Crystal & Space group & Theory & Remark & Enthalpy of mixing ΔH_mix from the R3m end members NbSeS and NbTeS [meV/atom] \\
\hline
monoclinic Nb₄Te₃SeS₄ & Pm, no. 6 & SCAN+rVV10 & doubtful: it includes the strain energy of another functional's geometry & -6.603 \\